BaILaO₆ in P312
functional: TASK
orientationally averaged effective hole mass (harmonic average): 1.481 m_0

Bi₂GeO₅ in Cmc2₁, -2% biaxial strain in the (100) plane
functional: r2SCAN
remark: doubtful
orientationally averaged effective hole mass (harmonic average): 1.562 m_0